First-principles data

Task: estimate the r2SCAN on HSE06 geometries result for a complex of Li substituting for Mg and B substituting for Mg in periclase (MgO) (charge +1, spin 1/2, about Cs symmetry, nucleus: Mg with 6 O at 2.04 to 2.14 Å, 2.14 Å from the atom with the most spin, mean of 2 alike) (remark: HSE06, which gave the structure, may spread the hole too far).
Answer: C_Q(²⁵Mg) 1.96 MHz and net spin within the atom's Voronoi cell -0.005 electrons